Relaxed structures from a DFT study of Al(N(CH3)2)3 adsorbed on Al/Ni-terminated NiAl(110) precovered with 21.9 Ni per nm²

They can include metastable forms and reference structures, such as a clean host or a free molecule. Learned potentials proposed many of the starting structures, and made any amorphous part.

A slab (Al57C6H18N3Ni92, net moment 6.8 μB), relaxed in rev-vdW-DF2 with the first 56 atoms held:
176
Lattice="14.112 0 0 -4.704 11.6418 0 0 0 25" pbc="T T F"
Ni 0 0 6
Ni 7.056 0 6
Al 4.704 0.832 6
Al 11.76 0.832 6
Ni 2.352 1.663 6
Ni 9.408 1.663 6
Al 0 2.495 6
Al 7.056 2.495 6
Ni 4.704 3.326 6
Ni 11.76 3.326 6
Al 2.352 4.158 6
Al 9.408 4.158 6
Ni 0 4.989 6
Ni 7.056 4.989 6
Al -2.352 5.821 6
Al 4.704 5.821 6
Ni 2.352 6.652 6
Ni 9.408 6.652 6
Al 0 7.484 6
Al 7.056 7.484 6
Ni -2.352 8.316 6
Ni 4.704 8.316 6
Al 2.352 9.147 6
Al 9.408 9.147 6
Ni 0 9.979 6
Ni 7.056 9.979 6
Al -2.352 10.81 6
Al 4.704 10.81 6
Ni 3.528 0 8.037
Ni 10.584 0 8.037
Al 1.176 0.832 8.037
Al 8.232 0.832 8.037
Ni 5.88 1.663 8.037
Ni 12.936 1.663 8.037
Al 3.528 2.495 8.037
Al 10.584 2.495 8.037
Ni 1.176 3.326 8.037
Ni 8.232 3.326 8.037
Al -1.176 4.158 8.037
Al 5.88 4.158 8.037
Ni 3.528 4.989 8.037
Ni 10.584 4.989 8.037
Al 1.176 5.821 8.037
Al 8.232 5.821 8.037
Ni -1.176 6.652 8.037
Ni 5.88 6.652 8.037
Al 3.528 7.484 8.037
Al 10.584 7.484 8.037
Ni 1.176 8.316 8.037
Ni 8.232 8.316 8.037
Al -1.176 9.147 8.037
Al 5.88 9.147 8.037
Ni -3.528 9.979 8.037
Ni 3.528 9.979 8.037
Al 1.176 10.81 8.037
Al 8.232 10.81 8.037
Al 7.012 2.44 10.048
Ni 4.698 3.329 10.01
Ni 11.765 3.332 9.975
Al 2.385 4.199 10.027
Al -0.015 7.464 10.043
Al 7.031 7.464 10.041
Al -2.333 10.827 10.044
Al 4.711 10.831 10.035
Ni 0.027 0.004 10.113
Ni 7.076 0.005 10.126
Al 4.724 0.822 10.075
Al 11.796 0.834 10.086
Ni 2.317 1.655 10.088
Ni 9.391 1.67 10.077
Al -0.037 2.44 10.073
Al 9.455 4.22 10.054
Ni 0.011 4.981 10.077
Ni 7.086 4.986 10.075
Al 4.686 5.832 10.057
Al 11.725 5.824 10.09
Ni 2.332 6.653 10.128
Ni 9.384 6.662 10.107
Ni -2.324 8.345 10.111
Ni 4.724 8.349 10.13
Al 2.354 9.15 10.067
Al 9.411 9.152 10.058
Ni -0.026 9.946 10.114
Ni 7.026 9.946 10.097
Ni 8.223 3.333 11.824
Ni 1.2 3.36 11.848
Ni 3.531 0.015 12.009
Ni 10.579 0.017 11.966
Al 3.525 2.499 12.011
Al 10.588 2.579 11.979
Al -1.164 4.079 11.99
Al 5.892 4.118 12.004
Ni -1.198 6.642 11.989
Ni 5.85 6.638 11.998
Ni 1.136 8.216 11.981
Ni 8.184 8.196 11.97
Ni -3.485 10.116 11.986
Ni 3.565 10.113 11.989
Ni 3.568 4.991 12.1
Al 3.522 7.556 12.115
Al 10.578 7.602 12.076
Al 1.17 10.724 12.093
Al 8.233 10.694 12.057
Ni 5.848 1.579 12.21
Al 8.22 5.726 12.308
Al 1.165 5.755 12.329
Al 1.177 0.971 12.381
Al 8.292 1 12.446
Ni 10.694 5.125 12.44
Al -1.177 9.146 12.411
Al 5.871 9.15 12.4
Ni 12.793 1.5 12.455
Ni -0.009 3.163 13.95
Ni 7.078 3.167 13.937
Ni 4.704 3.298 13.914
Ni 9.386 3.408 13.939
Ni 11.754 3.319 13.954
Ni 2.319 3.357 13.976
Ni -1.133 5.234 14.047
Ni 9.397 7.04 14.031
Ni 2.392 11.268 14.038
Ni 9.395 11.253 14.035
Ni 10.521 1.395 14.057
Ni 5.904 5.231 14.104
Ni -2.362 7.146 14.123
Ni 2.309 7.144 14.097
Ni -0.009 7.245 14.059
Ni 7.059 7.231 14.051
Ni 8.254 9.18 14.149
Ni -2.38 11.051 14.074
Ni -0.024 11.11 14.15
Ni 4.701 11.061 14.059
Ni 7.045 11.12 14.074
Ni 3.48 1.386 14.159
Ni 4.716 7.193 14.162
Ni -3.558 9.099 14.163
Ni 3.508 9.132 14.176
Ni 1.191 9.213 14.165
Ni 3.531 5.232 14.548
Ni 1.116 5.207 14.648
Ni 8.147 5.2 14.675
Ni -1.195 9.138 14.739
Ni 5.889 9.155 14.725
Ni 1.221 1.405 14.814
Ni 5.826 1.411 14.763
Ni 12.802 1.442 15.021
Ni 10.615 5.174 14.982
Ni 8.327 1.418 15.073
Al 10.592 2.741 16.267
H -1.095 4.63 16.565
H 7.743 3.894 16.698
H 6.362 11.363 16.662
N 12.1 1.579 16.869
N 8.833 2.067 16.888
N 10.899 4.614 16.852
C -1.852 5.059 17.235
H -1.78 6.156 17.151
C 11.8 0.199 17.323
H 8.013 11.23 17.294
H 9.264 0.024 17.356
H 6.82 2.548 17.378
H -0.473 2.976 17.379
C 7.813 3.027 17.371
H 8.937 5.255 17.43
C 8.737 0.883 17.776
C 13.152 2.087 17.782
C 9.975 5.335 17.759
H 10.235 6.407 17.77
H 7.679 0.597 17.893
H -0.185 1.314 17.912
H -1.632 4.777 18.281
H 11.421 0.207 18.363
H 8.045 3.364 18.398
H 9.145 1.109 18.78
H 12.729 2.318 18.779
H 10.064 4.948 18.792

A slab (Al57C6H18N3Ni92, net moment 6.8 μB), relaxed in rev-vdW-DF2 with the first 56 atoms held:
176
Lattice="14.112 0 0 -4.704 11.6418 0 0 0 25" pbc="T T F"
Ni 0 0 6
Ni 7.056 0 6
Al 4.704 0.832 6
Al 11.76 0.832 6
Ni 2.352 1.663 6
Ni 9.408 1.663 6
Al 0 2.495 6
Al 7.056 2.495 6
Ni 4.704 3.326 6
Ni 11.76 3.326 6
Al 2.352 4.158 6
Al 9.408 4.158 6
Ni 0 4.989 6
Ni 7.056 4.989 6
Al -2.352 5.821 6
Al 4.704 5.821 6
Ni 2.352 6.652 6
Ni 9.408 6.652 6
Al 0 7.484 6
Al 7.056 7.484 6
Ni -2.352 8.316 6
Ni 4.704 8.316 6
Al 2.352 9.147 6
Al 9.408 9.147 6
Ni 0 9.979 6
Ni 7.056 9.979 6
Al -2.352 10.81 6
Al 4.704 10.81 6
Ni 3.528 0 8.037
Ni 10.584 0 8.037
Al 1.176 0.832 8.037
Al 8.232 0.832 8.037
Ni 5.88 1.663 8.037
Ni 12.936 1.663 8.037
Al 3.528 2.495 8.037
Al 10.584 2.495 8.037
Ni 1.176 3.326 8.037
Ni 8.232 3.326 8.037
Al -1.176 4.158 8.037
Al 5.88 4.158 8.037
Ni 3.528 4.989 8.037
Ni 10.584 4.989 8.037
Al 1.176 5.821 8.037
Al 8.232 5.821 8.037
Ni -1.176 6.652 8.037
Ni 5.88 6.652 8.037
Al 3.528 7.484 8.037
Al 10.584 7.484 8.037
Ni 1.176 8.316 8.037
Ni 8.232 8.316 8.037
Al -1.176 9.147 8.037
Al 5.88 9.147 8.037
Ni -3.528 9.979 8.037
Ni 3.528 9.979 8.037
Al 1.176 10.81 8.037
Al 8.232 10.81 8.037
Al 7.012 2.44 10.048
Ni 4.699 3.329 10.011
Ni 11.765 3.332 9.976
Al 2.385 4.198 10.027
Al -0.014 7.464 10.043
Al 7.031 7.465 10.041
Al -2.333 10.827 10.044
Al 4.711 10.831 10.035
Ni 0.027 0.004 10.113
Ni 7.076 0.005 10.126
Al 4.724 0.822 10.075
Al 11.796 0.834 10.085
Ni 2.318 1.655 10.087
Ni 9.392 1.67 10.077
Al -0.037 2.44 10.072
Al 9.454 4.22 10.055
Ni 0.011 4.982 10.077
Ni 7.086 4.987 10.075
Al 4.686 5.832 10.057
Al 11.725 5.824 10.09
Ni 2.332 6.653 10.129
Ni 9.385 6.662 10.107
Ni -2.324 8.345 10.11
Ni 4.724 8.349 10.13
Al 2.354 9.149 10.068
Al 9.411 9.152 10.057
Ni -0.026 9.946 10.114
Ni 7.026 9.946 10.098
Ni 8.223 3.333 11.825
Ni 1.2 3.359 11.848
Ni 3.531 0.016 12.009
Ni 10.58 0.018 11.966
Al 3.525 2.499 12.011
Al 10.588 2.58 11.979
Al -1.164 4.081 11.99
Al 5.892 4.118 12.005
Ni -1.197 6.643 11.989
Ni 5.85 6.638 11.998
Ni 1.136 8.214 11.981
Ni 8.184 8.197 11.97
Ni -3.485 10.115 11.986
Ni 3.565 10.112 11.989
Ni 3.568 4.99 12.098
Al 3.522 7.556 12.116
Al 10.578 7.602 12.075
Al 1.17 10.724 12.092
Al 8.233 10.695 12.057
Ni 5.848 1.579 12.211
Al 8.22 5.727 12.308
Al 1.165 5.753 12.333
Al 1.177 0.969 12.378
Al 8.293 0.998 12.441
Ni 10.694 5.126 12.438
Al -1.177 9.147 12.41
Al 5.871 9.151 12.402
Ni 12.794 1.502 12.453
Ni -0.007 3.169 13.949
Ni 7.078 3.169 13.939
Ni 4.704 3.301 13.914
Ni 9.386 3.409 13.94
Ni 11.754 3.322 13.954
Ni 2.32 3.361 13.974
Ni -1.133 5.236 14.048
Ni 9.397 7.043 14.03
Ni 2.392 11.27 14.035
Ni 9.396 11.254 14.034
Ni 10.522 1.396 14.059
Ni 5.905 5.234 14.104
Ni -2.362 7.149 14.123
Ni 2.309 7.146 14.098
Ni -0.008 7.247 14.06
Ni 7.059 7.233 14.051
Ni 8.254 9.182 14.149
Ni -2.379 11.053 14.074
Ni -0.023 11.112 14.149
Ni 4.702 11.062 14.058
Ni 7.046 11.123 14.076
Ni 3.481 1.388 14.159
Ni 4.716 7.196 14.163
Ni -3.558 9.101 14.164
Ni 3.508 9.134 14.177
Ni 1.191 9.215 14.164
Ni 3.532 5.235 14.547
Ni 1.116 5.21 14.653
Ni 8.147 5.202 14.676
Ni -1.194 9.14 14.738
Ni 5.89 9.157 14.727
Ni 1.221 1.408 14.809
Ni 5.827 1.413 14.763
Ni 12.807 1.446 15.016
Ni 10.612 5.177 14.98
Ni 8.328 1.417 15.069
Al 10.598 2.744 16.267
H -1.115 4.686 16.582
H 7.716 3.849 16.722
H 6.426 11.361 16.684
N 12.124 1.602 16.867
N 8.849 2.046 16.888
N 10.877 4.622 16.853
C -1.887 5.094 17.249
H -1.837 6.192 17.174
H 9.317 0.003 17.322
C 11.852 0.222 17.34
H -0.466 3.029 17.341
H 8.078 11.272 17.319
H 6.833 2.48 17.408
C 7.816 2.981 17.39
H 8.898 5.231 17.406
C 9.93 5.33 17.747
C 8.774 0.846 17.757
C 13.18 2.137 17.76
H 10.17 6.406 17.758
H 7.722 0.537 17.87
H -0.143 1.379 17.889
H -1.667 4.808 18.295
H 11.472 0.235 18.378
H 8.054 3.318 18.416
H 9.179 1.061 18.765
H 12.766 2.373 18.76
H 10.014 4.947 18.783

A slab (Al57C6H18N3Ni92, net moment 5.4 μB), relaxed in rev-vdW-DF2 with the first 56 atoms held:
176
Lattice="14.112 0 0 -4.704 11.6418 0 0 0 25" pbc="T T F"
Ni 0 0 6
Ni 7.056 0 6
Al 4.704 0.832 6
Al 11.76 0.832 6
Ni 2.352 1.663 6
Ni 9.408 1.663 6
Al 0 2.495 6
Al 7.056 2.495 6
Ni 4.704 3.326 6
Ni 11.76 3.326 6
Al 2.352 4.158 6
Al 9.408 4.158 6
Ni 0 4.989 6
Ni 7.056 4.989 6
Al -2.352 5.821 6
Al 4.704 5.821 6
Ni 2.352 6.652 6
Ni 9.408 6.652 6
Al 0 7.484 6
Al 7.056 7.484 6
Ni -2.352 8.316 6
Ni 4.704 8.316 6
Al 2.352 9.147 6
Al 9.408 9.147 6
Ni 0 9.979 6
Ni 7.056 9.979 6
Al -2.352 10.81 6
Al 4.704 10.81 6
Ni 3.528 0 8.037
Ni 10.584 0 8.037
Al 1.176 0.832 8.037
Al 8.232 0.832 8.037
Ni 5.88 1.663 8.037
Ni 12.936 1.663 8.037
Al 3.528 2.495 8.037
Al 10.584 2.495 8.037
Ni 1.176 3.326 8.037
Ni 8.232 3.326 8.037
Al -1.176 4.158 8.037
Al 5.88 4.158 8.037
Ni 3.528 4.989 8.037
Ni 10.584 4.989 8.037
Al 1.176 5.821 8.037
Al 8.232 5.821 8.037
Ni -1.176 6.652 8.037
Ni 5.88 6.652 8.037
Al 3.528 7.484 8.037
Al 10.584 7.484 8.037
Ni 1.176 8.316 8.037
Ni 8.232 8.316 8.037
Al -1.176 9.147 8.037
Al 5.88 9.147 8.037
Ni -3.528 9.979 8.037
Ni 3.528 9.979 8.037
Al 1.176 10.81 8.037
Al 8.232 10.81 8.037
Al 4.71 0.812 10.046
Al -0.046 2.435 10.027
Al 7.039 2.467 10.016
Ni 4.713 3.316 9.993
Ni 11.748 3.319 10.002
Al 9.439 4.194 10.037
Al 11.743 5.828 10.05
Al -0.014 7.47 10.046
Al 7.044 7.473 10.041
Ni 7.075 0.01 10.147
Al 11.783 0.811 10.074
Ni 9.386 1.645 10.075
Ni 2.323 1.666 10.074
Al 2.403 4.22 10.065
Ni 0.04 4.991 10.067
Ni 7.08 5.008 10.074
Al 4.67 5.824 10.091
Ni 9.39 6.65 10.128
Ni 2.33 6.662 10.106
Ni -2.326 8.347 10.13
Ni 4.729 8.342 10.106
Al 9.413 9.148 10.075
Al 2.347 9.16 10.072
Ni -0.021 9.948 10.149
Ni 7.031 9.945 10.125
Al -2.335 10.828 10.053
Al 4.716 10.82 10.052
Ni -4.677 11.64 10.137
Ni 1.161 3.294 11.81
Ni 8.238 3.318 11.841
Ni 3.548 0.012 12.001
Ni 5.823 1.711 12.008
Al 10.566 2.478 12.003
Al 3.509 2.577 11.991
Al -1.164 4.099 11.968
Al 5.889 4.159 11.99
Ni -1.202 6.638 11.977
Ni 5.882 6.643 11.992
Ni 1.144 8.19 11.989
Ni 8.193 8.197 11.989
Ni -3.482 10.104 12.003
Ni 3.563 10.091 12.001
Ni 5.889 11.639 12.011
Ni 10.639 4.98 12.098
Al 3.529 7.592 12.077
Al 10.585 7.552 12.108
Al 8.238 10.722 12.111
Al 1.183 10.768 12.143
Ni 12.926 1.593 12.172
Al 8.198 0.915 12.395
Al 1.134 5.656 12.363
Al 8.242 5.72 12.36
Al -1.168 9.15 12.45
Al 5.885 9.142 12.428
Al 1.241 0.983 12.486
Ni 3.628 5.157 12.453
Ni 0.044 3.173 13.922
Ni 7.089 3.24 13.946
Ni 4.707 3.327 13.89
Ni 11.768 3.276 13.876
Ni 2.329 3.512 13.949
Ni 9.394 3.346 13.975
Ni -1.147 5.215 14.036
Ni 2.338 6.911 14.004
Ni -0.003 7.2 14.024
Ni 3.458 1.408 14.064
Ni 10.543 1.359 14.146
Ni 5.941 5.228 14.121
Ni 4.708 7.103 14.124
Ni 9.38 7.127 14.091
Ni 7.065 7.224 14.073
Ni -2.343 11.043 14.081
Ni 4.699 10.997 14.079
Ni 9.463 11.23 14.072
Ni -2.335 7.172 14.151
Ni 3.509 9.006 14.166
Ni -3.537 9.111 14.188
Ni 1.195 9.099 14.196
Ni 8.257 9.19 14.175
Ni -0.03 11.046 14.176
Ni 2.396 11.061 14.164
Ni 7.038 11.079 14.164
Ni 5.872 1.343 14.372
Ni 10.607 5.216 14.543
Ni 8.264 1.372 14.725
Ni 12.895 1.395 14.7
Ni 8.203 5.21 14.712
Ni -1.177 9.102 14.792
Ni 5.87 9.095 14.76
Ni 1.01 5.233 15.009
Ni 1.251 1.442 15.097
Ni 3.658 5.156 15.075
H 4.996 2.733 16.471
Al 2.109 3.609 16.473
H 3.828 1.098 16.585
H -0.885 3.295 16.575
N 3.798 4.444 16.935
N 0.62 4.774 16.903
H -1.503 4.924 16.887
N 1.834 1.772 16.99
H 5.898 4.132 17.065
C 4.961 3.565 17.188
C -0.716 4.203 17.171
C 3.021 0.946 17.314
H 1.497 6.688 17.284
H -1.949 11.519 17.283
H -0.247 6.599 17.537
H 3.273 6.418 17.572
H -0.172 1.861 17.736
C 0.697 6.044 17.661
H 4.967 5.976 17.81
C 3.934 5.596 17.854
H 0.647 0.305 17.957
C 0.788 1.398 17.969
H 4.923 3.163 18.219
H -0.825 3.975 18.248
H 3.393 1.186 18.329
H 0.852 5.852 18.74
H 3.718 5.298 18.898
H 1.093 1.694 18.991

A slab (Al57C6H18N3Ni92, net moment 6.8 μB), relaxed in rev-vdW-DF2 with the first 56 atoms held:
176
Lattice="14.112 0 0 -4.704 11.6418 0 0 0 25" pbc="T T F"
Ni 0 0 6
Ni 7.056 0 6
Al 4.704 0.832 6
Al 11.76 0.832 6
Ni 2.352 1.663 6
Ni 9.408 1.663 6
Al 0 2.495 6
Al 7.056 2.495 6
Ni 4.704 3.326 6
Ni 11.76 3.326 6
Al 2.352 4.158 6
Al 9.408 4.158 6
Ni 0 4.989 6
Ni 7.056 4.989 6
Al -2.352 5.821 6
Al 4.704 5.821 6
Ni 2.352 6.652 6
Ni 9.408 6.652 6
Al 0 7.484 6
Al 7.056 7.484 6
Ni -2.352 8.316 6
Ni 4.704 8.316 6
Al 2.352 9.147 6
Al 9.408 9.147 6
Ni 0 9.979 6
Ni 7.056 9.979 6
Al -2.352 10.81 6
Al 4.704 10.81 6
Ni 3.528 0 8.037
Ni 10.584 0 8.037
Al 1.176 0.832 8.037
Al 8.232 0.832 8.037
Ni 5.88 1.663 8.037
Ni 12.936 1.663 8.037
Al 3.528 2.495 8.037
Al 10.584 2.495 8.037
Ni 1.176 3.326 8.037
Ni 8.232 3.326 8.037
Al -1.176 4.158 8.037
Al 5.88 4.158 8.037
Ni 3.528 4.989 8.037
Ni 10.584 4.989 8.037
Al 1.176 5.821 8.037
Al 8.232 5.821 8.037
Ni -1.176 6.652 8.037
Ni 5.88 6.652 8.037
Al 3.528 7.484 8.037
Al 10.584 7.484 8.037
Ni 1.176 8.316 8.037
Ni 8.232 8.316 8.037
Al -1.176 9.147 8.037
Al 5.88 9.147 8.037
Ni -3.528 9.979 8.037
Ni 3.528 9.979 8.037
Al 1.176 10.81 8.037
Al 8.232 10.81 8.037
Al -0.044 2.44 10.048
Ni 4.709 3.332 9.975
Ni 11.754 3.329 10.01
Al 9.441 4.199 10.027
Al -0.025 7.464 10.041
Al 7.041 7.464 10.043
Al -2.345 10.831 10.035
Al 4.723 10.827 10.044
Ni 0.02 0.005 10.126
Ni 7.083 0.004 10.113
Al 4.74 0.834 10.086
Al 11.78 0.822 10.075
Ni 2.335 1.67 10.077
Ni 9.373 1.655 10.088
Al 7.019 2.44 10.073
Al 2.399 4.219 10.054
Ni 0.03 4.986 10.075
Ni 7.067 4.982 10.077
Al 4.669 5.824 10.09
Al 11.742 5.832 10.057
Ni 2.329 6.662 10.107
Ni 9.388 6.653 10.128
Ni -2.332 8.349 10.13
Ni 4.732 8.345 10.111
Al 2.355 9.151 10.058
Al 9.41 9.15 10.067
Ni -0.03 9.946 10.097
Ni 7.03 9.946 10.114
Ni 1.167 3.333 11.823
Ni 8.256 3.36 11.848
Ni 3.523 0.017 11.966
Ni 10.587 0.015 12.009
Al 10.581 2.499 12.011
Al 3.532 2.579 11.979
Al -1.164 4.118 12.004
Al 5.892 4.079 11.99
Ni -1.206 6.638 11.998
Ni 5.858 6.642 11.989
Ni 1.128 8.196 11.97
Ni 8.192 8.216 11.981
Ni -3.491 10.113 11.989
Ni 3.571 10.116 11.986
Ni 10.624 4.991 12.101
Al 3.522 7.601 12.076
Al 10.578 7.557 12.114
Al 1.178 10.694 12.057
Al 8.226 10.724 12.093
Ni 12.904 1.579 12.21
Al 1.164 5.726 12.308
Al 8.221 5.755 12.329
Al 1.236 0.999 12.445
Al 8.233 0.97 12.381
Ni 3.638 5.125 12.439
Al 5.879 9.146 12.411
Al -1.185 9.15 12.4
Ni 5.737 1.5 12.454
Ni 0.022 3.167 13.937
Ni 7.048 3.163 13.95
Ni 11.76 3.298 13.914
Ni 2.33 3.408 13.938
Ni 4.698 3.319 13.954
Ni 9.375 3.357 13.976
Ni 5.923 5.234 14.047
Ni 2.341 7.04 14.031
Ni 2.34 11.253 14.035
Ni 9.448 11.268 14.038
Ni 3.465 1.395 14.057
Ni -1.151 5.231 14.104
Ni 4.694 7.146 14.123
Ni 9.365 7.143 14.096
Ni 0.003 7.231 14.052
Ni 7.048 7.245 14.059
Ni 1.198 9.18 14.149
Ni -2.355 11.061 14.059
Ni -0.01 11.12 14.074
Ni 4.677 11.051 14.074
Ni 7.033 11.109 14.15
Ni 10.536 1.386 14.159
Ni -2.34 7.193 14.162
Ni -3.548 9.132 14.176
Ni 3.498 9.099 14.163
Ni 8.248 9.212 14.165
Ni 10.588 5.232 14.55
Ni 8.172 5.207 14.649
Ni 1.092 5.2 14.675
Ni 5.861 9.137 14.739
Ni -1.167 9.155 14.726
Ni 8.277 1.405 14.814
Ni 12.883 1.411 14.762
Ni 5.747 1.442 15.02
Ni 3.559 5.174 14.982
Ni 1.271 1.417 15.072
Al 3.538 2.742 16.267
H 5.959 4.635 16.567
H 0.686 3.89 16.697
H -0.688 11.364 16.666
N 5.048 1.583 16.868
N 1.779 2.065 16.887
N 3.84 4.615 16.852
C 5.2 5.063 17.236
H 5.271 6.16 17.154
C 4.75 0.203 17.326
H 0.963 11.235 17.298
H 2.212 0.022 17.354
H -0.234 2.543 17.378
C 0.758 3.023 17.371
H 6.588 2.982 17.372
H 1.877 5.255 17.428
C 1.683 0.88 17.774
C 6.103 2.092 17.777
C 2.914 5.337 17.757
H 3.172 6.408 17.768
H 0.626 0.592 17.889
H 6.879 1.32 17.905
H 5.42 4.779 18.282
H 4.37 0.213 18.365
H 0.99 3.361 18.398
H 2.09 1.105 18.779
H 5.683 2.324 18.776
H 3.003 4.95 18.791
